A Co-for-In substitution (Co_{In}) in bixbyite indium sesquioxide (net charge -1, electron spin 3/2, host In site with 6 bonds to O averaging 2.19 Å, symmetry close to C2) was studied in DD-PBE0 on HSE06 geometries, where its total cobalt spin population equals 2.77 electrons, its total indium spin population equals 0.01 electrons and its total oxygen spin population equals 0.23 electrons.
Within HSE06, a Co-for-La substitution (Co_{La}) in hexagonal lanthanum(III) oxide (charge state +1, total spin 5/2, approximate point group C3v) is found to have a total cobalt spin population of 3.24 electrons, a total lanthanum spin population of 0.02 electrons and a total oxygen spin population of 1.75 electrons.